Calculated properties

Cd2PCl, (11-20) film, about 9 Å thick (on the ordered crystal's own axes) / r2SCAN+D3(BJ) / ionization potential: 5.50 eV
(11-20) Ga₃As₂Sb surface (space group P3m1, No. 156), slab thickness = 4.1 Å / DFT-PBEsol / ionization potential: 5.12 eV
ScYN₂, thin (100)-oriented layer, around 8 Å thick, {110} surface in the parent cubic setting / DFT-HSE06 / ionization potential: 3.19 eV
(11-20) ordered ZnS₀.₅Se₀.₅ surface (space group P3m1, No. 156), slab thickness = 7.8 Å / DFT (LDA) / ionization potential: 6.31 eV
Ba-122 (Fe₂BaAs₂), (1 0 0) surface plane, slab thickness = 4.0 Å / DFT-PBE (remark: doubtful) / ionization potential: 4.38 eV
PtSnS₂Se₂ (space group P2/m, No. 10), 2D sheet, 2 ML / PBE+D3(BJ) / ionization potential: 5.62 eV
(1 1 1) diamond cubic Si surface, 6.3 Å thick hydrogen-passivated film / LAK / ionization potential: 5.19 eV
(0 1 0) ordered Ge₀.₅Si₀.₅O₂ surface (space group Cmmm, No. 65), slab thickness = 12.3 Å / DFT-PBE / ionization potential: 7.75 eV
MoSSe (space group Cm, No. 8), 2D sheet, 3 ML / r2SCAN+rVV10 (remark: doubtful) / ionization potential: 5.44 eV
(10-10) wurtzite BN surface, slab thickness = 11.1 Å / HSE06@PBE / ionization potential: 7.28 eV
(1 0 0) PbSbO₂Br surface (space group I4mm, No. 107), slab thickness = 3.9 Å / DFT-PBE / ionization potential: 5.68 eV
(0 0 1) scheelite-type WCaO₄ surface, slab thickness = 5.8 Å / DFT-PBE / ionization potential: 7.53 eV
ScN, (001) film, about 11 Å thick, with In for the outermost Sc / DFT-PBEsol / ionization potential: 4.04 eV
SnHfSe₄ (space group C2/m, No. 12), 2D sheet, 1 monolayer / PBE+D3(BJ) / ionization potential: 5.76 eV
(11-20) ordered Mg₀.₅Hg₀.₅S surface (space group R3m, No. 160), slab thickness = 6.2 Å / DFT-PBE / ionization potential: 5.87 eV
(1 0 0) rutile HfO₂ surface, slab thickness = 4.8 Å / DFT-PBE / ionization potential: 7.53 eV